Computed values

At the PW91 level, TlInF6 in No. 148 shows a mixing enthalpy with respect to R-3c InF3 and R-3c TlF3 of 3.609 meV per atom.